r²SCAN+rVV10 gives Sn2SeS in Pmc2_1 a density of 5.58 g/cm³, an energy relative to the most stable decomposition products of 5 meV/atom and a cohesive energy Ec of 3.67 eV atom⁻¹.
DFT (r2SCAN) predicts that the B3AsP2(010) surface in Cmc2_1 has a VBM depth below vacuum of 5.1 eV.